{"compound": "surface reaction CH2CH(ads) + O(ads) → CH2C(ads) + OH(ads) on Ru(10-15)", "method": "r2SCAN+rVV10//rev-vdW-DF2", "remark": "the same calculation in rev-vdW-DF2 missed its lab check", "transition-state energy relative to the separately adsorbed reactants [eV]": 1.51}